| Crystal | Case | Theory | Remark | Ea from the adsorbed state [eV] | Transition-state energy relative to the separated reactants [eV] | Transition-state energy relative to the adsorbed products [eV] |
|---|---|---|---|---|---|---|
| amorphous SiO2 slab with an areal density of 4.1 OH per nm² | etch step (*O)SiF3 + HF(g) → *OH + SiF4(g) (HF breaking the last Si-O back bond; once the site has reacted with 2 HF), initial bond lengths at one Si site: Si–F 1.56, 1.57, 1.57 Å, Si–O 1.60 Å, cell area 1.45 nm² | ωB97M-V//r2SCAN+rVV10 | r2SCAN+rVV10 missed its lab check on barriers; a lower path may exist; one patch of a glass that a learned potential made; one site of one small amorphous model; the surface is metastable, as it has a lower form | 1.29 | 0.84 | 1.18 |